| formula | space group | functional | energy spacing of the two uppermost valence bands [eV] |
|---|---|---|---|
| Na2Cd2TeO6 | C2/m | r2SCAN | 0.20 |
| TlAg<sub>2</sub>AsCl<sub>6</sub> | R3, rhombohedral | r2SCAN+rVV10 | 0.00 |
| Ba<sub>2</sub>B<sub>4</sub>Se<sub>13</sub> | P2<sub>1</sub>/c, monoclinic | r2SCAN | 0.00 |
| Tl<sub>5</sub>PaS<sub>5</sub> | C2/m, monoclinic | r2SCAN+rVV10 | 0.02 |
| Cs<sub>2</sub>HoYSe<sub>4</sub> | P2/m, monoclinic | r2SCAN+rVV10 | 0.00 |
| C5H10N2O2 | P21/c | r2SCAN+rVV10 | 0.00 |
| NH<sub>4</sub>LiBeF<sub>4</sub> | Pna2<sub>1</sub>, orthorhombic | r2SCAN | 0.00 |
| NaAgC2 | P4/mmm | r2SCAN | 2.47 |